First-principles data

Within SevenNet-0 (machine-learned potential), Sc<sub>4</sub>BiSe<sub>3</sub> [#139] is found to have an elastic constant C<sub>11</sub> of 147.5 GPa, an elastic constant C<sub>12</sub> of 30.53 GPa, an elastic constant C<sub>13</sub> of 33.52 GPa, an elastic constant C<sub>33</sub> of 159.7 GPa and an elastic constant C<sub>44</sub> of -3.41 GPa.

Ni<sub>5</sub>Si<sub>2</sub> [#15] was studied in DFT (r2SCAN), where its calculated band gap E<sub>g</sub> equals 0.0 eV.

Rh3Pb2S2 [R-3m] (+0.8% biaxial strain in the (0001) plane) was studied in DFT (PBEsol), where its calculated band gap E<sub>g</sub> equals 0.0 eV.

HfNb<sub>2</sub>NiSi<sub>4</sub> [#6] was studied in DFT (r2SCAN), where its atomic volume equals 15 A^3/atom.

Within DFT (PBEsol), ordered Sc<sub>4</sub>CNSe<sub>1.5</sub>S<sub>0.5</sub> [#12] (under biaxial strain of -3% in the (001) plane) is found to have an atomic volume of 15 A^3/atom.

Ti6RhCu [Cmmm] was studied in PET-OMat-S (machine-learned potential), where its energy relative to the ordered I4/mmm structure equals 5.177 meV/atom.

Hf<sub>2</sub>CoIn [#123] (FM state) was studied in DFT (r2SCAN), where its density of states within about 0.4 eV of the Fermi energy equals 0.709 states/eV per atom, its spin polarisation in the vicinity of the Fermi level equals 9.83 % and its max. atomic spin moment m<sub>s</sub> equals 1.237 μB.

Within optB88-vdW, FeSi2 [C2/m] (remark: doubtful: it includes the strain energy of another functional's geometry) is found to have an energy per atom referenced to the Cmce structure of 91.69 meV/atom.

SrS<sub>3</sub> [#41] (under biaxial strain of +2.4% in the (001) plane) was studied in hybrid DFT (HSE06), where its calculated smallest direct gap equals 2.196 eV, its hole conductivity effective mass (directional harmonic mean) equals 0.747 mₑ, its E(ε) − E(0) equals 4.349 meV/atom and its mean in-plane stress σ<sub>∥</sub> (positive = tensile) equals 1.232 GPa.

Within DFT (PBEsol), ScHf<sub>2</sub>Fe<sub>9</sub> [#166] (uniaxial [0001] strain of -3%) is found to have a density of states within about 0.4 eV of the Fermi energy of 1.073 states/eV per atom, a spin polarisation in the vicinity of the Fermi level of -9.39 %, a max. atomic spin moment m<sub>s</sub> of 1.763 μB, an E(ε) − E(0) of 9.154 meV/atom and a uniaxial stress (tension positive) of -7.224 GPa.

Within MACE-MPA-0 (machine-learned potential), Cu<sub>5</sub>Zn<sub>2</sub>Ga [#139] (uniaxial [110] strain of +2.4%) is found to have an atomic volume of 13 A^3/atom.

Within r²SCAN+D3(BJ), C5H5N3O [P-1] (remark: without LO-TO splitting) is found to have a highest optical phonon frequency at Γ of 3589 cm⁻¹.

Within optB88-vdW, RuPdNi<sub>2</sub>B<sub>2</sub> [#42] (under biaxial strain of -0.8% in the (010) plane) (remark: doubtful: the average over energy may be far from the value at the Fermi level itself, and can even change the other way) is found to have a density of states within about 0.2 eV of the Fermi energy of 0.496 states/eV per atom.

MgAg2SnSe4 [I-42m] was studied in PET-OMat-S (machine-learned potential), where its elastic constant C<sub>44</sub> equals 19.31 GPa, its Hill-averaged Poisson ratio equals 0.359, its longitudinal wave velocity of the polycrystalline aggregate equals 3.528 km s⁻¹, its v<sub>t</sub> (polycrystal) equals 1.653 km s⁻¹ and its θ<sub>D</sub> from the mean sound velocity equals 182.1 K.

Hf<sub>2</sub>N [#141] was studied in DFT (PBEsol), where its atomic volume equals 15 A^3/atom.

MnPdNiGa [#119] was studied in PBEsol+DMFT, where its largest lasting magnetic moment of any d shell in the paramagnetic regime equals 3.600 μB and its instantaneous d-shell moment (maximum over sites) equals 3.739 μB.

1T-PtSe<sub>2</sub> (uniaxial [11-20] strain of -0.5%) was studied in DFT (LDA), where its density of states within about 0.2 eV of the Fermi energy equals 0.281 states/eV per atom, its Fermi velocity averaged over the Fermi surface equals 4.575 10⁵ m/s, its E(ε) − E(0) equals 0.200 meV/atom and its uniaxial stress (tension positive) equals -0.597 GPa.

Within DFT (PBEsol), Mg<sub>2</sub>Sc<sub>6</sub>N [#225] is found to have an atomic volume of 21 A^3/atom.

Within DFT (PBEsol), Co<sub>2</sub>AgCuAl<sub>6</sub> [#156] (at 3 GPa) is found to have an atomic volume of 14 A^3/atom.

Within SOGGA, Ca<sub>2</sub>Rh<sub>3</sub>Zn [#166] (uniaxial [0001] strain of +2%) is found to have an atomic volume of 17 A^3/atom.

Within PET-MAD-S 1.6+D3(BJ) (machine-learned potential), C<sub>4</sub>H<sub>15</sub>B<sub>11</sub>Br<sub>6</sub>Pb [#2] is found to have a bulk modulus K of 11 GPa.

Within SCAN+rVV10, FeRhAl<sub>2</sub> [#123] (fixed FeCoAl<sub>2</sub> cell) is found to have a total magnetic moment per atom of 0.1 μB per atom.

Within mBJ, Sr<sub>2</sub>ZnAsPO<sub>8</sub> [#160] (remark: doubtful) is found to have a hole conductivity effective mass (directional harmonic mean) of 8.030 mₑ.

Pd2Ge [I4/mmm] was studied in DFT (r2SCAN), where its longitudinal wave velocity of the polycrystalline aggregate equals 4.582 km s⁻¹, its v<sub>t</sub> (polycrystal) equals 1.940 km s⁻¹ and its θ<sub>D</sub> from the mean sound velocity equals 256.6 K.